WNi intermetallic in P4/mmm, no. 123, (110) slab, thickness t = 5.6 Å; PBEsol; vacuum work function 4.5 eV
CGe3Si4 in R3m, no. 160; LDA; density of electronic states g(E) within roughly 0.4 eV on either side of the Fermi level 0.068 states/eV per atom
δ′-dititanium nitride(001) surface, thickness t = 4.4 Å; rev-vdW-DF2; density of electronic states g(E) within roughly 0.2 eV on either side of the Fermi level 0.558 states/eV per atom
KGdO2 (potassium gadolinium oxide) in R-3m, no. 166; r2SCAN; largest local magnetic moment (spin contribution) 6.749 Bohr magnetons